Computed values

Q: What does CCSD(T) with measured sublimation enthalpies give for the reaction MoF6(g) + 3 H2O(g) → Mo(s) + 3/2 O2(g) + 6 HF(g)?
A: The ΔH_rxn(298 K) is 6.57 eV.

Q: What does ωB97M(2) with measured sublimation enthalpies give for the reaction Ru(cod)(CO)3(g) + 11 O2(g) → Ru(s) + 8 CO2(g) + 3 CO(g) + 6 H2O(g) (cod: 1,5-cyclooctadiene) (remark: the same calculation in ωB97M-V missed its lab check)?
A: The ΔH_rxn(298 K) is -45.85 eV.